First-principles data

Within r²SCAN, Pt3Y4Zn (Pmm2, orthorhombic) is found to have a distance between the nearest platinum and zinc atoms of 2.73 Å and a distance between the nearest yttrium and platinum atoms of 2.83 Å.
Within r2SCAN+rVV10, Ga2PtSr8 (C2/m, monoclinic) is found to have a theoretical E_gap of 0.00 eV.
Cl6Cs2HgSr (Fm-3m, cubic) was studied in r2SCAN+rVV10, where its average volume of cesium atoms by Bader partitioning equals 40.8 Å3, its average volume of strontium atoms by Bader partitioning equals 17.7 Å3, its average volume of mercury atoms by Bader partitioning equals 18.8 Å3 and its average volume of chlorine atoms by Bader partitioning equals 34.1 Å3.
Within r²SCAN, F11Os2Sr (I4/mcm, tetragonal) is found to have a size of the spin moment per osmium atom with spin-orbit interaction included of 1.10 μ_B and a net spin moment μ_S from a spin-orbit calculation of 4.79 μB per formula unit.
GaTcTi (I4mm, tetragonal) was studied in r²SCAN, where its Ga 4p PDOS per atom integrated over occupied states equals 2.4 and its VBM-referenced center of mass of the occupied Ga 4p partial DOS equals -3.11 eV.
Within r2SCAN+rVV10, K2Ba3Cu2Sb2S10 (C2/m) is found to have an n-type DOS effective mass of 2.1 m_e, an effective density of states in the conduction band at 300 K of 7.8e+19 cm^-3, an energy separation between the two lowest conduction bands of 0.08 eV, an effective hole mass of 2.7 m_e, a valence band DOS mass of 4.9 m_e and a VB effective density of states at 300 K of 2.7e+20 cm^-3.
IrLa2Ni (Amm2, orthorhombic) was studied in r²SCAN, where its plasma frequency ω_p equals 4.45 eV, its √⟨v_F²⟩ equals 5.50 ×10⁵ m/s, its interconnect figure of merit ρλ equals 14.1 ×10⁻¹⁶ Ω m², its lowest free-carrier plasma energy equals 3.73 eV, its highest plasma frequency ω_p in any direction equals 4.92 eV and its ρλ along the most favorable axis equals 11.8 ×10⁻¹⁶ Ω m².
InSn2 (I4/mmm, tetragonal) was studied in r²SCAN, where its position of the reflectivity dip equals 740 nm and its reflectivity at the bottom of the spectral dip equals 82 %.
As2FrO8Sb (P-3, trigonal) was studied in r²SCAN, where its m* of holes parallel to the (001) plane equals 8.2 m_e and its hole eff. mass (c direction) equals 2.6 m_e.
Au5BaGa3 (Cmcm, orthorhombic) was studied in r²SCAN, where its perceptual lightness L* equals 83, its CIE 1976 a* coordinate equals 1, its CIELAB yellow-blue coordinate b* equals 6 and its CIELAB chroma C* equals 6.
Au3YZn2 (P63/mmc, hexagonal) was studied in r²SCAN, where its worst-axis ρ_0λ equals 13.3 ×10⁻¹⁶ Ω m².
Within r²SCAN, BaPt2Sn2 (P21/m, monoclinic) is found to have a shear modulus of 26.3 GPa, a Young's modulus of 71.9 GPa, a negative ratio of transverse to axial strain of 0.36, a crystallographic density D_x of 10.5 g/cm^3, a bulk modulus B of 88.4 GPa and a universal anisotropy index (5G_V/G_R + K_V/K_R − 6) of 0.84.